{"compound": "am-InGaZnO4", "system": "O atom (bonded to 2 In and 2 Zn; 3.76 Å from the defect) at an O vacancy (charge 0; the missing O was bonded to 1 In, 1 Ga and 1 Zn; nearest metals Ga at 1.8 Å, In at 2.1 Å, Zn at 2.4 Å, Ga at 2.8 Å and Ga at 3.2 Å)", "method": "r²SCAN", "remark": "such values missed their lab check; a learned potential made the glass; it may ionize in a larger cell", "¹⁷O quadrupole coupling constant (C_Q) [MHz]": -1.80, "quadrupolar asymmetry parameter η_Q": 0.88}